Computed values

## orthorhombic CoNi6Pt5 [Immm]
r2SCAN meta-GGA results
shortest Ni–Pt distance: 2.53 Å
shortest Co–Ni distance: 2.57 Å